crystal & case & theory & remark & result \\
\hline
thermal ALD of CuAl2 on Al-terminated θ-CuAl2(001) from Cu(P(CH3)3)Cp, then Al(CH3)3 & doses: 10 Pa for 2 s then 100 Pa for 10 s, with 5 s purges & a mean-field microkinetic model on RPBE//rev-vdW-DF2 (worse than guessing on published processes) & this model missed its lab check; the precursor already loosens a ligand as it lands; the model has no sink for the precursor's carbon, so any that stays limits growth; saturation is unsure, as dense layers rebuild the surface; no growth of CuAl2; that may be false, as this functional puts deposition too far uphill & net Al growth per cycle (100 °C) 0.00 atoms/nm²; net Cu growth per cycle (100 °C) 0.00 atoms/nm² \\
gas-phase silylation Rh(hfac)(CO)2 + SiH4 → Rh(SiH3)(CO)2 + Hhfac & Hhfac: hexafluoroacetylacetone (enol), hfac: hexafluoroacetylacetonate & ωB97X-D3(BJ) & - & transition-state entropy at 298 K and 1 bar (relative to the separated reactants, singlet path) -122.5 J/(mol K); zero-point contribution to the transition-state enthalpy (relative to the separated reactants, singlet path) -1.3 kJ/mol \\